* F diffusion along the (10-12)[1-210] symmetric tilt grain boundary in hcp Ru: RPBE (remark: the same calculation in r2SCAN missed its lab check) [1-210] diffusion activation energy, migration plus any defect formation 1.00 eV, [10-1-1] diffusion activation energy, migration plus any defect formation 3.00 eV, minimum activation energy over directions, referenced to bulk diffusion -0.95 eV, lowest grain-boundary diffusion activation energy relative to bulk, including the segregation energy -1.98 eV